Computed values

Task: estimate the optB88-vdW//r2SCAN+rVV10 result for the reaction MoO2Cl2 → MoO2Cl* + Cl* at a full inhibitor layer of isopropanol (bound by iPrOH → C3H7O* + ½ H2; 3.9 per nm²), less one molecule per cell, on bare Mo(110) (1.54 nm² cell) (remark: not checked against measurements).
Answer: reaction energy (from the separated reactants to the adsorbed products) -4.65 eV

Task: estimate the DFT-PBEsol result for the jump of one matrix aluminum atom into an adjacent vacant aluminum site in Al$_3$Hf in I4/mmm (2.77 Å jump with fractional vector -0.5, -0.5, 0, from the 4d Al site to an equivalent one, D022 structure) (remark: not checked against measurements).
Answer: energy barrier 0.66 eV

Q: What does optB88-vdW//rev-vdW-DF2 give for HN(CH3)2 adsorbed on Al/Sc-terminated Al3Sc(111) (remark: the same calculation in rev-vdW-DF2 missed its lab check)?
A: The adsorption energy (negative if bound) is -1.20 eV and the formation energy (against CH4(g), NH3(g) and H2(g)) is 0.68 eV.

Q: What does DFT-HSE06 give for Ga,Sc-codoped polar orthorhombic (Pca2_1) ZrO$_2$ with Ga on 3.12% and Sc on 3.12% of the cation sites and compensating vacancies on 1.56% of the O sites (stress-free, one quasi-random Zr30GaScO63 cell, single domain, axis 1 the long one and 3 along the polarization as counted from fluorite) (remark: not checked against measurements)?
A: The elastic constant C11 is 325 GPa, the elastic constant C22 is 392 GPa, the elastic constant C33 is 395 GPa, the elastic constant C23 is 130 GPa, the elastic constant C13 is 96 GPa and the elastic constant C12 is 126 GPa.

Q: What does DFT-r2SCAN give for H_i defect in amorphous In-Ga-Zn oxide, cation ratio In:Ga:Zn = 10:1:1 (charge -1, with H bonded to In at 1.76 Å, and 2.79 Å from the nearest O) (remark: a learned potential made the glass; this method's wavenumbers just missed their lab check)?
A: The highest harmonic wavenumber of H is 1604 cm-1 and the Bader charge of H is -0.39 e.

Task: estimate the r2SCAN+rVV10 result for a top Hf atom (originally bonded to 4 O and 3 Cl) carrying 3 NMe2 (the surface has 3 Cl fewer) on chlorinated monoclinic HfO2(-111), with 9.2 Cl per nm² (1.31 nm² cell) (remark: includes the strain of a crowded layer).
Answer: Bader charge of the Hf atom 2.41 e, total Bader charge of the ligands -1.62 e, outward displacement of the Hf atom 3.92 Å, length of the Hf atom's shortest bond to the surface 2.64 Å and number of the Hf atom's remaining bonds to the surface 2

Task: estimate the DD-r2SCAN result for the F$_{\mathrm{O}}$–N$_{\mathrm{O}}$ complex in cubic Y$_2$O$_3$ in Ia$\bar{3}$ (in its lowest form at each charge) (remark: the pair may not be bound; the supercell may bias an open shell's anisotropy; not checked against measurements).
Answer: slope of the formation energy with tensile biaxial strain in the (001) plane (charge +3, Fermi level at the valence band top, minimum over orientations) -127 meV/%, slope of the formation energy with tensile biaxial strain in the (001) plane (charge +3, Fermi level at the valence band top, maximum over orientations) 35 meV/%, slope of the formation energy with tensile strain under uniaxial stress along [110] (charge +3, Fermi level at the valence band top, minimum over orientations) -62 meV/% and slope of the formation energy with tensile strain under uniaxial stress along [110] (charge +3, Fermi level at the valence band top, maximum over orientations) 48 meV/%

Task: estimate the DFT-r2SCAN result for the 12 O atoms (those within 4 Å of the defect) at an O vacancy (charge 0; the missing O was bonded to 4 In; nearest metals In at 1.7 Å, In at 2.1 Å, In at 2.2 Å, In at 2.4 Å and Ga at 3.4 Å) in amorphous oxide with a metal composition of In:Ga:Zn = 3:1:2 (remark: not checked against measurements; a learned potential made the glass; includes a lasting rearrangement of the glass).
Answer: mean initial-state O 1s binding-energy shift (relative to the same atoms without the defect) -0.14 eV

Task: estimate the DFT-PBEsol result for the band of the bend of OH bonded to Si (mixed with the motion of the slab's own bonds; Si-O stretch of OH bonded to Si; the higher in wavenumber of 2 such; 3 modes per cell) at the reacting site before the step O-H* + HfBr4 → O-HfBr3* + HBr on (101) surface of α-cristobalite SiO$_2$ with 4.9 Q³ silanols/nm² (1.6 nm² cell) (remark: not checked against measurements; rough, from few k-points).
Answer: infrared intensity (per cell, summed over both in-plane directions) 220 km/mol

Q: What does r2SCAN+rVV10 give for one Kr atom on free-standing pristine graphene (remark: r2SCAN+rVV10 missed its lab check on the few such cases measured)?
A: The adsorption energy (in its physisorption well, negative if bound) is -0.123 eV.

Task: estimate the HSE06//r2SCAN+rVV10 result for monolayer MoS2, after adsorbing 5.7 F per nm² (1.40 nm² cell) (remark: a rebuilt layer, which a real surface needn't reach).
Answer: highest occupied level of the slab (relative to vacuum) -6.62 eV and lowest unoccupied level of the slab (relative to vacuum) -5.84 eV

Q: What does DFT-HSE06 give for H_i defect in amorphous In-Ga-Zn oxide, cation ratio In:Ga:Zn = 2:1:3 (162-atom sample no. 2) (remark: a learned potential made the glass; not checked against measurements; the RPA puts such levels lower in energy)?
A: The transition level below conduction band (+1/-1, between each charge's most stable site, counting only the hydride at -1) is -0.98 eV and the transition level below conduction band (+1/-1, between each charge's most stable site) is -0.68 eV.

Q: What does ωB97M-V//ωB97X-D3(BJ) give for the gas-phase dissociation Sn(SiMe3)Cl3⁻ → Sn(SiMe3)Cl2⁻ + Cl (remark: not checked against measurements)?
A: The dissociation energy at 0 K is 2.50 eV.

Task: estimate the r2SCAN on HSE06 geometries result for a Fe$_{\mathrm{i}}$ center in 4H-SiC in P6$_3$mc (4H polytype, charge 0, spin 1, about C3v symmetry, nucleus: C with 4 Si at 1.81 to 1.96 Å and 1 Fe at 2.05 Å, 2.05 Å from the atom with the most spin, mean of 3 alike) (remark: in a test radical the isotropic part was over 25% off the all-electron value).
Answer: isotropic ¹³C hyperfine coupling a -0.25 MHz and axial ¹³C hyperfine coupling b (A∥ = a + 2b) 1.81 MHz

Task: estimate the HSE06 on r2SCAN geometries result for Si on an interstitial site at the Shockley partial with a 90° angle between Burgers vector and dislocation line in Si in Fd$\bar{3}$m (Burgers vector 1/6⟨112⟩, line along ⟨110⟩, glide plane (111), core structure: glide set, with the double-period reconstruction, one defect per 15.4 Å of line) (remark: the same calculation in r2SCAN missed its lab check).
Answer: binding energy to the dislocation (positive if they attract, Fermi level 0.09 eV above the valence band) 1.47 eV and binding energy to the dislocation (positive if they attract, Fermi level 0.97 eV above the valence band) 2.47 eV

Task: estimate the rev-vdW-DF2 result for CO adlayer on the Ru(10$\bar{1}$5) surface (1.35 nm² cell).
Answer: work function (8.9 per nm²) 6.73 eV, mean Bader charge per adsorbate (8.9 per nm²) -0.24 e, work function (11.8 per nm²) 6.85 eV, mean Bader charge per adsorbate (11.8 per nm²) -0.28 e, work function (14.8 per nm²) 6.68 eV and mean Bader charge per adsorbate (14.8 per nm²) -0.33 e

Q: What does rev-vdW-DF2//r2SCAN+rVV10 give for the reaction benzotriazole → C6H5N3* (with its ring open) on bare TiN(100) surface (1.16 nm² cell) (remark: not checked against measurements)?
A: The reaction energy (from the separated reactants to the adsorbed products) is -1.67 eV.

Q: What does r2SCAN+rVV10 give for Te-for-Se substitution in a freestanding 1T-phase SnSe$_2$ monolayer (remark: a lower bound, as the guest's own compounds aren't counted; not checked against measurements)?
A: The formation energy when neutral (Sn-rich, with Te from solid Te) is 0.01 eV and the formation energy when neutral (Se-rich, with Te from solid Te) is 0.56 eV.

Q: What does DFT-PBEsol give for a Fe$_{\mathrm{Ga}}$ center in ZnInGaO$_4$ in R3m (ordered model, charge +1, 4 unpaired electrons)?
A: The distance from Fe to O (the nearest O) is 1.85 Å, the stretching force constant between Fe and O (the nearest O) is 8.3 eV/Å², the distance from Fe to O (the 2nd to 5th nearest O) is 1.88 Å and the stretching force constant between Fe and O (the 2nd to 5th nearest O) is 6.4 eV/Å².

Task: estimate the HSE06 (partly with r2SCAN force constants) + T-matrix and Boltzmann transport result for Pd on Al's site in alpha-Al2O3 in R-3c (charge +1, no free-carrier scattering, 1e20 defects/cm³) (remark: the same calculation in r2SCAN missed its lab check on dopants that give free carriers; the defect's scattering is probably a little low).
Answer: lattice thermal conductivity at 300 K (perpendicular to c) 29.5 W/(m K) and lattice thermal conductivity at 300 K (along c) 30.6 W/(m K)

Task: estimate the PBE0-D3(BJ)//ωB97X-D3(BJ) result for the reaction ZrCl$_2$Br(g) → ZrClBr(g) + Cl(g) (remark: not checked against measurements).
Answer: bond dissociation energy at 0 K 5.20 eV

Q: What does r2SCAN + SOC + Boltzmann transport give for L12 TiIr3 in Pm-3m (remark: the same calculation in r2SCAN missed its lab check)?
A: The phonon-limited resistivity at 295 K is 14.1 μΩ cm, the phonon-limited resistivity at 373 K is 18.1 μΩ cm and the phonon-limited resistivity at 673 K is 33.0 μΩ cm.

Q: What does rev-vdW-DF2 give for the step in which adsorbed C$_2$H$_2$ and adsorbed O react to give adsorbed CHC and adsorbed OH on Co(0001) (remark: not checked against measurements)?
A: The reaction energy (each species adsorbed separately) is 0.56 eV.

Q: What does r2SCAN+rVV10 give for layered hexagonal (held flat) GaN with Sc on 25% of the cation sites (stress-free, one quasi-random Ga36Sc12N48 cell)?
A: The volume per cation site is 23.07 Å³ and the c/a ratio is 1.339.